[DD-PBE0 on HSE06 geometries] o-hafnium dioxide in Pca21, no. 29, nearest-neighbor F_O–Ti_Hf pair, charge 0, spin 1/2, on the O site with 3 Hf at a mean 2.10 Å, about C1 symmetry, nucleus: F with 1 Ti at 2.15 Å and 2 Hf at 2.26 to 2.27 Å, part of the defect, 2.15 Å from the atom with the most spin (remark: the electron may be partly the host's own): isotropic ¹⁹F hyperfine coupling a = -2.86 MHz, axial ¹⁹F hyperfine coupling b (A∥ = a + 2b) = 10.9 MHz, net spin on the atom (in its Voronoi cell) = 0.015 electrons
[PBEsol] α-cristobalite SiO2(101) slab bearing 4.9 single silanols (≡Si-OH) per square nanometer of surface, band of the O-H stretch of hydrogen-bonded OH bonded to Si (one mode per cell) at the reacting site before the step O-MoOCl3* + H → O-MoOCl2* + HCl (earlier: MoOCl4 binds at O-H and loses Cl as HCl), A_cell = 1.6 nm² (remark: such values missed their lab check in r2SCAN+rVV10): harmonic wavenumber = 3430 cm-1